Simulation summary

RuAl(110) (clean surface), Ru atom (in C10H9Ru; bonded to 8 C, and to 2 Al and 2 Ru of the surface) of reacted RuCp2 (split into C10H9Ru (on Al and Ru) and H (on Ru)), coverage 1.00 per nm² by r2SCAN ΔSCF on r2SCAN+rVV10 geometries (remark: its lab check passed, but had no case like this; other products may be lower; less sure for a transition metal in a compound) → Ru 3d5/2 core-level shift with respect to the substrate line 1.39 eV, Ru 3d5/2 CLS in the initial-state approximation, relative to the substrate peak 1.21 eV, final-state relaxation term in BE(Ru 3d5/2) − BE(substrate Ru 3d5/2) 0.18 eV